{"compound": "CuHf6Te2", "space_group": "P-62m", "method": "r²SCAN+D3(BJ)-ATM", "V/N [Å3/atom]": 20.4}
{"compound": "AlCo3Y2", "space_group": "R-3m", "method": "DFT-r2SCAN", "V/N [Å3/atom]": 15.7}
{"compound": "AsGaInP", "space_group": "P2", "system": "neutral P monovacancy (VP) (site 1 of 2), vs. pure elements, 24 atoms/cell", "method": "DFT (LDA)", "remark": "doubtful: it includes the strain energy of another functional's geometry", "E_form [eV]": 2.65}
{"compound": "Sb2Sc2YZr", "space_group": "I4mm", "method": "DFT-r2SCAN", "unit-cell parameter a [Å]": 4.225, "lattice constant c [Å]": 16.15, "density [g/cm3]": 5.913, "average nearest-neighbour interatomic distance [Å]": 3.013, "minimum atomic pair distance r_min [Å]": 2.983}
{"compound": "BaSi4O9", "space_group": "P-6c2", "system": "Au substituting for Si (6-fold site), 1 in 8", "method": "DFT-PBEsol", "net spin magnetisation per cell [μB]": 1, "maximum local spin moment [μB]": 0.385}
{"compound": "Br6Cs2KMo", "space_group": "Fm-3m", "method": "DFT-HSE06", "V/N [Å3/atom]": 38.0}
{"compound": "Li3Nb4O12Sr", "space_group": "Im-3", "system": "S on the O site (SO), 1/24 substitution", "method": "SevenNet-0 (machine-learned potential)", "substitution energy E_sub [eV]": 3.46}
{"compound": "HfN4Zr4", "space_group": "I4/m", "system": "Ta on the Hf site (TaHf), 1/4 substitution", "method": "DFT-HSE06", "electronic density of states near the Fermi level (within about 0.4 eV) [states/eV per atom]": 0.315}
{"compound": "Al4CN3Zr8", "space_group": "P-3m1", "system": "P on the N site (PN) (site 2 of 2), 1/9 substitution", "method": "DFT-r2SCAN", "unit-cell parameter a [Å]": 3.293, "lattice constant c [Å]": 28.89, "⟨d⟩ from the doped site to its 6 NNs [Å]": 2.440, "change in average atomic volume [%]": 1.921}
{"compound": "Co3SiU2", "space_group": "P63/mmc", "method": "DFT (LDA)", "electronic density of states near the Fermi level (within about 0.4 eV) [states/eV per atom]": 1.534, "maximum local spin moment [μB]": 0.000}
{"compound": "TaMo4CN4", "space_group": "P3m1", "system": "neutral Mo vacancy (site 4 of 4), 40-atom cell, from the pure elements", "method": "DFT-HSE06", "remark": "doubtful: it includes the strain energy of another functional's geometry", "E_form [eV]": 3.44}
{"compound": "Fr2TaOCl5", "space_group": "I4mm", "system": "(100) surface, 7.1 Å film", "method": "HISS", "VBM depth below vacuum [eV]": 8.16}
{"compound": "Mo2S7Ta2Te", "space_group": "P3m1", "system": "neutral Mo monovacancy (VMo) (site 1 of 2), vs. pure elements, 36 atoms/cell", "method": "vdW-DF2", "remark": "doubtful: it includes the strain energy of another functional's geometry", "E_form [eV]": 5.00}
{"compound": "AgCuAu2Sn2", "space_group": "Cmme", "method": "PET-OMat-S (machine-learned potential)", "Hill shear modulus [GPa]": 20.58, "Hill Young's modulus EH [GPa]": 57.11, "ν (Hill average)": 0.388, "isotropic aggregate VP [km s⁻¹]": 3.168, "shear sound speed (polycrystalline) [km s⁻¹]": 1.358, "θD from the mean sound velocity [K]": 168.6}
{"compound": "AuLaSi3Y", "space_group": "Fmmm", "system": "neutral Y monovacancy (VY), vs. pure elements, 24 atoms/cell", "method": "DFT-PBEsol", "E_form [eV]": 3.99}
{"compound": "CrN2(11-20) surface", "space_group": "P-6m2", "system": "5.4 Å thin film", "method": "r²SCAN+rVV10", "remark": "doubtful", "theoretical band gap Eg [eV]": 0.00}
{"compound": "BrCoTe", "space_group": "C2/m", "system": "ultrathin sheet, layer number N = 1", "method": "DFT (LDA)", "theoretical smallest valence-to-conduction band gap at the same k-point [eV]": 0.613}
{"compound": "YNiF5", "space_group": "C2/c", "method": "DFT-r2SCAN", "remark": "not the ground state", "magnetic moment [Bohr magnetons per atom]": 0.29}
{"compound": "PdTa3", "space_group": "Pm-3n", "system": "neutral Pd monovacancy (VPd), calculated in a cell of 32 atoms", "method": "DFT-HSE06", "electronic density of states near the Fermi level (within about 0.4 eV) [states/eV per atom]": 0.722}
{"compound": "AgCsS3Te(001) surface", "space_group": "P21/c", "system": "4.1 Å thin film", "method": "HISS+SOC", "conduction band minimum below the vacuum level [eV]": 3.66}
{"compound": "AlTa3(001) surface", "space_group": "Cmcm", "system": "9.3 Å thin film", "method": "DFT (LDA)", "electron work function [eV]": 5.01}
{"compound": "AsBr6KLi2(11-20) surface", "space_group": "R-3", "system": "13.4 Å thin film", "method": "DFT-HSE06", "theoretical smallest valence-to-conduction band gap at the same k-point [eV]": 3.649}
{"compound": "Mn4N", "space_group": "Pm-3m", "system": "Bi on the Mn site (BiMn) (12-fold site), x_Bi = 3.12%", "method": "DFT-HSE06", "remark": "doubtful", "net spin magnetisation per cell [μB]": 31.47, "maximum local spin moment [μB]": 3.931}
{"compound": "Au5Pd3", "space_group": "Cmmm", "method": "PET-OMAD-S (machine-learned potential)", "E_f [eV per atom]": -0.09}
{"compound": "Nb2Pd5Ru", "space_group": "Pbam", "system": "neutral interstitial O atom (O(i)), vs. pure elements, 32 atoms/cell", "method": "MACE-MPA-0 (machine-learned potential)", "E_form [eV]": -0.47}
{"compound": "HfMoO4(110) surface", "space_group": "I41/amd", "system": "5.3 Å thin film", "method": "DFT-PBEsol", "remark": "doubtful: two programs disagree under PBEsol", "magnetic moment [Bohr magnetons per atom]": 0.33}
{"compound": "Br6Hg2NaRb", "space_group": "R-3", "method": "DFT-PBEsol", "unit-cell parameter a [Å]": 7.116, "lattice constant c [Å]": 24.85}
{"compound": "ISbTe", "space_group": "C2/m", "experiment": "ISbTe (phase not stated): optical gap 1.25 eV (along c, E parallel to c)", "method": "HSE06+D3(BJ)", "theoretical max. energy gap near EF [eV]": 1.205, "theoretical HOMO-LUMO energy gap ΔEHL [eV]": 1.205}
{"compound": "YbOBr", "space_group": "P4/nmm", "system": "sheet, 3 layers", "method": "vdW-DF2", "remark": "4f levels left out", "VBM depth below vacuum [eV]": 7.61}
{"compound": "NaO6Ru2Sr", "space_group": "Pmc21", "system": "neutral Sr monovacancy (VSr), calculated in a cell of 40 atoms", "method": "DFT-HSE06", "maximum local spin moment [μB]": 1.624}
{"compound": "CrIr2Rh", "space_group": "I-4m2", "system": "neutral Rh vacancy, 32-atom cell, from the pure elements", "method": "MACE-MPA-0 (machine-learned potential)", "E_form [eV]": 2.37}
{"compound": "As2OTi6", "space_group": "C2/m", "method": "WC", "V/N [Å3/atom]": 14.4}